DFT results

[DFT-HSE06] ordered Mg0.5Cd0.5TiO3 (space group R3): magnetic moment = 0.00 μB/atom
[DFT-r2SCAN] Lu4MnS7 (space group C2/m): magnetic moment = 0.00 μB/atom
[HSEsol] Ag2HgGeSeS3 (space group Cm): magnetic moment = 0.00 μB/atom
[DFT-r2SCAN] disilver oxalate (AgCO2) (space group P21/c): magnetic moment = 0.00 μB/atom
[DFT-r2SCAN] O64Sc15Ta16Y (space group C2): magnetic moment = 0.00 μB/atom
[r²SCAN+rVV10] Sc3Se4 (space group C2/m): magnetic moment = 0.00 μB/atom
[DFT-r2SCAN] Cd3GaSr2 (space group Cm): magnetic moment = 0.00 μB/atom
[r²SCAN+rVV10] Ba2F5 (space group R-3m): magnetic moment = 0.00 μB/atom
[DFT-r2SCAN] GeNi5Si (space group P63cm): magnetic moment = 0.00 μB/atom
[r²SCANh] Ca7CdIn16O32 (space group P-43m): magnetic moment = 0.00 μB/atom
[HSE06+D3] CuGa3As2Se2 (space group P-4m2): magnetic moment = 0.00 μB/atom
[DFT-r2SCAN] KLiO7Se2 (space group P-1): magnetic moment = 0.00 μB/atom
[DFT-PBEsol] Sr7Mg16NiP16 (space group Cm): magnetic moment = 0.00 μB/atom
[DFT-r2SCAN] NaLaTe2 (space group R-3m): magnetic moment = 0.00 μB/atom
[DFT-r2SCAN] IrSnZr (space group P-62m): magnetic moment = 0.00 μB/atom
[DFT-r2SCAN] NiAs-type baria (space group P63/mmc): magnetic moment = 0.00 μB/atom
[DFT-HSE06] F6HfNi (space group Fm-3m) (remark: the magnetic order is undecided): magnetic moment = 0.00 μB/atom
[DFT-r2SCAN] BaGe7P10 (space group P1): magnetic moment = 0.00 μB/atom
[DFT-r2SCAN] As2PtSr2 (space group C2/m): magnetic moment = 0.00 μB/atom
[DFT-r2SCAN] Ca3Fe3N5 (space group P-1): magnetic moment = 0.00 μB/atom
[DFT-r2SCAN] Ga3Pd4Sm2 (space group Cmce) (remark: 4f moments left out): magnetic moment = 0.00 μB/atom
[DFT-r2SCAN] γ-Y2Si2O7 (space group P21/c): magnetic moment = 0.00 μB/atom
[DFT-r2SCAN] Mo2BC (space group Cmcm): magnetic moment = 0.00 μB/atom
[r²SCAN+rVV10] Ag2BInSe4 (space group I-4): magnetic moment = 0.00 μB/atom